1. Mg<sub>4</sub>S<sub>2</sub>SeTe [I-42m]: r²SCAN+rVV10 cell volume per atom 25.8 Å^3/atom
2. Ti2ZrNi4Sb4 [I-42m], +4.5% shear strain between [100] and [001]: PET-OMat-S (machine-learned potential) strain energy E<sub>s</sub> 6.375 meV atom⁻¹, τ 2.358 GPa